Computed values

Calculations on a substitutional Se impurity at the As site (SeAs) in Cu3AsS4 (P-43m, #215) (1 in 4) with LDA yield a density of states within about 0.4 eV of the Fermi level of 0.426 states/eV per atom.
With r2SCAN+D3(BJ)-ATM, we obtain for TaNb6In (Pm-3, #200) a density of states within about 0.4 eV of the Fermi level of 0.935 states/eV per atom.
Calculations on Cu substituting for Si (next to 6 Co and 3 Ti) in TiCoSi (P-62m) (1 in 9) with r2SCAN yield a density of states within about 0.4 eV of the Fermi level of 0.661 states/eV per atom.
Calculations on a substitutional Cd impurity at the Mo site (CdMo) in molybdenum diphosphide (MoP2) (Cmc2_1, #36) (1 in 12) with r2SCAN+SOC yield a density of states within about 0.4 eV of the Fermi level of 0.223 states/eV per atom.
Calculations on Ta substituting for Nb (site 1 of 3) in Nb3WSi2C6 (P3m1) (1 in 9) with SOGGA yield a density of states within about 0.4 eV of the Fermi level of 0.441 states/eV per atom.
With PBEsol, we obtain for Ge substituting for Si in Au4Si (C2221) (1 in 6) a density of states within about 0.4 eV of the Fermi level of 0.167 states/eV per atom.
With HSE12s, we obtain for a neutral vacancy on the Al sublattice (VAl) (site 3 of 5) in Ca2AgAl7 (P4mm, #99) (40-atom cell) a density of states within about 0.4 eV of the Fermi level of 0.247 states/eV per atom.
Calculations on Ru2AlSi (P4/mmm, #123) with LDA yield a density of states within about 0.4 eV of the Fermi level of 0.456 states/eV per atom.
With PBEsol, we obtain for a neutral vacancy on the Fe sublattice (VFe) in FeCoPd2 (I4/mmm, #139) (32-atom cell) a density of states within about 0.4 eV of the Fermi level of 0.925 states/eV per atom, a spin polarisation near the Fermi level of -61.01 %, a net spin moment of the cell of 40.78 μB and a largest spin moment on one atom of 3.044 μB.
Calculations on a substitutional Ru impurity at the Rh site (RuRh) in Mg5RhAg (P4/mmm, #123) (1 in 4) with r2SCAN yield a density of states within about 0.4 eV of the Fermi level of 0.380 states/eV per atom.
Calculations on BaPtCu (P-6m2, #187) with r2SCAN+D3(BJ)-ATM yield a density of states within about 0.4 eV of the Fermi level of 0.400 states/eV per atom.
Calculations on Ti6Zn5CoN2 (Imma, #74) (far pair) with vdW-DF2 yield a density of states within about 0.4 eV of the Fermi level of 0.783 states/eV per atom.
With PBEsol, we obtain for Ni substituting for Co in VCo2Ga (Fm-3m) (1 in 16) a density of states within about 0.4 eV of the Fermi level of 0.780 states/eV per atom, a spin polarisation near the Fermi level of 30.43 %, a net spin moment of the cell of 15.87 μB and a largest spin moment on one atom of 0.961 μB.
With PBEsol, we obtain for a neutral Pd-on-Rh antisite (PdRh) (site 2 of 3) in Y6Rh5Pd (Cmmm, #65) (36-atom cell) a density of states within about 0.4 eV of the Fermi level of 0.498 states/eV per atom.
With r2SCAN, we obtain for a substitutional Ru impurity at the Co site (RuCo) (next to 4 Ag, 5 Co and 3 Cu) in Co3AgCu2 (Cm, #8) (1 in 18) a density of states within about 0.4 eV of the Fermi level of 0.664 states/eV per atom, a spin polarisation near the Fermi level of -57.84 %, a net spin moment of the cell of 33.09 μB and a largest spin moment on one atom of 2.024 μB.
With vdW-DF2, we obtain for a neutral Mn-on-Ni antisite in MnFe4CoNi2 (P2/m) (32-atom cell) (remark: doubtful) a density of states within about 0.4 eV of the Fermi level of 1.282 states/eV per atom, a spin polarisation near the Fermi level of 1.10 %, a net spin moment of the cell of 27.75 μB and a largest spin moment on one atom of 2.071 μB.